Simulation summary

Calculations on VNbO4 (space group I-4m2) with SevenNet-0 (machine-learned potential) yield an energy relative to the Pc phase of 17.49 meV per atom.

With rev-vdW-DF2, we obtain for HfZrO4 (space group P21/c) an energy relative to the Pc phase of 47.76 meV per atom.